Simulation summary

When Ra2Sr2HgSi (space group P21/m, monoclinic) is calculated with DFT-r2SCAN, the total magnetic moment per atom is 0.00 μ_B/atom. We ran DFT-r2SCAN on LiSi3B2 (space group Cm, monoclinic) and found that its total magnetic moment per atom is 0.00 μ_B/atom. When corundum-type Mg4Ta2O9 (space group P-3c1) is calculated with DFT-HSE06, the total magnetic moment per atom is 0.00 μ_B/atom. When Ba2Sn3O8 (space group C2/m) is calculated with DFT-r2SCAN, the total magnetic moment per atom is 0.00 μ_B/atom. We ran DFT-r2SCAN on Au5Sb7 (space group P-3m1, trigonal) and found that its total magnetic moment per atom is 0.00 μ_B/atom. When In3Sn3ReSi2O9 (space group R3m, rhombohedral) is calculated with r2SCANh, the total magnetic moment per atom is 0.00 μ_B/atom. We ran r2SCAN+U on W3O5NH (space group P31m, trigonal) and found that its total magnetic moment per atom is 0.00 μ_B/atom. When Ta3C (space group Immm) is calculated with rev-vdW-DF2, the total magnetic moment per atom is 0.00 μ_B/atom. We ran r2SCAN+U on La8Cu7O19 (space group P-1, triclinic) and found that its total magnetic moment per atom is 0.00 μ_B/atom. When Mo4Zn5Ga5 (space group Cmmm, orthorhombic) is calculated with DFT-r2SCAN, the total magnetic moment per atom is 0.00 μ_B/atom. We ran r2SCAN+rVV10 on AgInSe2 (space group R3m, rhombohedral) and found that its total magnetic moment per atom is 0.00 μ_B/atom. When PbY4Si3O13 (space group P63) is calculated with DFT-r2SCAN, the total magnetic moment per atom is 0.00 μ_B/atom. We ran DFT-r2SCAN on LiAl3 (space group I4/mmm, tetragonal) and found that its total magnetic moment per atom is 0.00 μ_B/atom. When LaCu2Sn2 (space group P4/nmm, tetragonal) is calculated with DFT-r2SCAN, the total magnetic moment per atom is 0.00 μ_B/atom. We ran r2SCANh on delafossite AgScO2 and found that its total magnetic moment per atom is 0.00 μ_B/atom. When Ag2InAlTe4 (space group Pc, monoclinic) is calculated with DFT-r2SCAN, the total magnetic moment per atom is 0.00 μ_B/atom.